Within DFT-r2SCAN, polar orthorhombic (Pca21) HfO2 with Si on 6.25% of the cation sites and uncompensated vacancies on 1.56% of the O sites (stress-free, one quasi-random Hf30Si2O63 cell, uniform polarization reversal with the polar and spacer layers swapping roles) (remark: not checked against measurements; another path to the same state is lower) is found to have a polarization switching barrier of 41.0 meV per formula unit.
Diffusion of interstitial Zr in CuAu-I ordered In₀.₅Ga₀.₅As (space group P-4m2) (an ordered alloy, path: the lowest for long-range travel within one plane, charge +2) was studied in DFT-HSE06 (remark: not checked against measurements), where its Em equals 1.18 eV, its migration volume (positive if pressure raises the barrier) equals -7.9 Å^3, its dE_m/dε for in-plane biaxial strain, (001) plane (ε > 0 in tension) equals 52 meV/%, its lower limit over orientations of the change in hopping barrier per unit tensile strain, uniaxially stressed along [100] of the tetragonal cell equals 16 meV/% and its (∂Em/∂ε)_max over orientations, uniaxial stress along [100] in the tetragonal setting, tension positive equals 35 meV/%.
one Ni atom on free-standing monolayer h-BN with a single N vacancy was studied in rev-vdW-DF2 on r²SCAN+rVV10 geometries (remark: the same calculation in r2SCAN+rVV10 missed its lab check), where its E_sheet + E_free atom − E_sheet+atom at the most stable site equals 5.02 eV, its transition-state energy for penetration relative to the free atom equals -2.34 eV, its most favourable site energy, adatom on the perfect sheet taken as zero equals -3.91 eV and its energy of the penetration transition state referenced to the adatom on the pristine sheet equals -1.23 eV.
Within rev-vdW-DF2, H₂O* on Al-terminated Al₃Ta(110) is found to have a shortest O-Al distance (adsorbate O, surface Al) of 2.07 Å and an internal O-H bond length of the adsorbate of 0.98 Å.
the gas-phase reaction Hf(OSiMe3)4 → Hf(OSiMe3)3 + OSiMe3 was studied in ωB97M(2)//PBE0-D3(BJ) (remark: not checked against measurements), where its ΔH_diss(298 K) of the bond equals 585.2 kJ/mol.
Within DFT-r2SCAN, an O atom (bonded to 1 In, 1 Ga and 2 Zn; 3.41 Å from the defect) at an O vacancy holding one H (charge +1; as H on metal; the missing O was bonded to 1 In, 1 Ga and 2 Zn; nearest metals Zn at 2.1 Å, Ga at 2.1 Å, In at 2.1 Å, Zn at 2.3 Å and Zn at 3.3 Å) in amorphous InGaZnO₄ (a-InGaZnO₄) (remark: not checked against measurements; a learned potential made the glass; without the cell's charged background, about 0.2 eV higher per unit of positive charge; with the core hole its sign may differ) is found to have an O 1s XPS binding energy shift (initial-state approximation) referenced to the mean of all O sites in the defect-free film of 0.14 eV and an initial-state ΔBE(O 1s) vs. the same atom without the defect of 0.01 eV.
Within RPBE on rescaled r²SCAN geometries, a free-standing 1.07 nm thick (0001) film of Ru (space group P63/mmc) (5 atomic layers, 300 K, current along [1-100]) (remark: not checked against measurements) is found to have a G_ball/W (ΔEF = -0.2 eV) of 21.6 G₀/nm, a G_ball/W (ΔEF = -0.1 eV) of 23.0 G₀/nm, a G_ball/W (ΔEF = +0.1 eV) of 24.8 G₀/nm and a G_ball/W (ΔEF = +0.2 eV) of 24.6 G₀/nm.
Within harmonic transition-state theory on r²SCAN+rVV10//rev-vdW-DF2, the reaction Ir(MeCp)(chd)* → Ir(cyclo[C(CH2)CHCHCHCH])(chd)* + H* on Ir(111) precovered with 5.0 O per nm² (1.61 nm² cell, chd: 1,3-cyclohexadiene) (remark: the same calculation in rev-vdW-DF2 missed its lab check on clean surfaces' barriers; may be too fast, as any rise to the separated fragments isn't counted) is found to have a log10 k_fwd (s⁻¹) at 200 °C of 6.3, a log10 k_fwd (s⁻¹) at 300 °C of 7.5 and a log10 k_fwd (s⁻¹) at 400 °C of 8.3.
CH₃CCHCCH₂* dissociation to CH₂CCHCCH₂* + H* on the NiSi(111) surface exposing both Ni and Si was studied in rev-vdW-DF2 (remark: this method missed its lab check), where its activation barrier relative to the adsorbed reactant equals 1.06 eV.
Within HSE06 on r²SCAN geometries, an In atom (bonded to 7 O; 3.71 Å from the defect) at an O vacancy holding one H (charge -1; as H on metal; the missing O was bonded to 2 In and 2 Zn; nearest metals Zn at 1.8 Å, Zn at 1.9 Å, In at 2.1 Å, In at 2.5 Å and Zn at 3.6 Å) in amorphous indium gallium zinc oxide with an atomic ratio of In:Ga:Zn = 4:2:3 (remark: such values missed their lab check, which had only other elements; a learned potential made the glass; it may ionize in a larger cell; metals trap two of the electrons, and in HSE06 such forms are almost never as stable as charge +1) is found to have a C_Q(¹¹⁵In) of -103 MHz.
Within DFT-r2SCAN, an O atom (bonded to 2 Ga and 1 Zn at 1.86 to 2.00 Å) in amorphous Ga-Zn-O with Ga:Zn = 1:2 (sample 1, generated by quenching, no defect introduced) (remark: such values missed their lab check; a learned potential made the glass) is found to have a ¹⁷O quadrupole coupling constant (C_Q) of 5.01 MHz and an EFG asymmetry parameter η of 0.42.
Within harmonic transition-state theory on rev-vdW-DF2, the elementary step *AlH₂(Me-amd) → *AlH₂ + *Me-amd on the Al/Ir termination of IrAl(110) (Me-amd: N,N'-dimethylacetamidinate) (remark: this method missed its lab check on barriers; the barrier may be far too high, as the path may not begin at the reactant's lowest pose; DFT didn't follow the whole path) is found to have a base-10 logarithm of the reactive sticking coefficient at 300 °C of 0.0.
the (112)[1-10] symmetric tilt grain boundary in θ-CuAl₂ doped with interstitial boron (solute coverage 1.21 atoms/nm²) was studied in RPBE (remark: not checked against measurements; may include another fault beside the boundary; a lower structure may exist; the solute's site lies off the boundary plane; the functionals disagree on the sign), where its lowest segregation energy relative to the same kind of site in bulk CuAl₂ (negative if bound) equals 0.04 eV.
free-standing rs-MgO(110) (bulk space group Fm-3m, thickness of 10 cation layers) (2×2 slab, coverage of 3 H₂O per 50 Å² on each face) was studied in LDA on r²SCAN+rVV10 geometries (remark: the same calculation in r2SCAN+rVV10 missed its lab check), where its surface energy γ (mean of both faces, relative to the crystal and free H2O at 0 K) equals 0.1 J/m^2 and its mean H₂O uptake energy per molecule, relative to the adsorbate-free film (negative if downhill) equals -2.563 eV.
Within r²SCAN+rVV10, an isolated slab with 8 metal-atom layers built from bulk P21/c HfO₂ in the (-101) orientation (1 NH₃ adsorbed on each surface per 35 Å² cell) (remark: not checked against measurements; sensitive to the arrangement of H) is found to have a cation sublattice layer spacing L7–L8 (L1 at the face with the higher vacuum level E_vac) of 1.852 Å.
the gas-phase dissociative ionization e⁻ + Mo(NtBu)(NH2)2 → Mo(NtBu)(NH2) + NH2⁺ + 2 e⁻ was studied in PBE0-D3(BJ)//ωB97X-D3(BJ) (remark: not checked against measurements; a ground state's spin is unsure), where its thermochemical reaction threshold ΔE(0 K) equals 14.31 eV.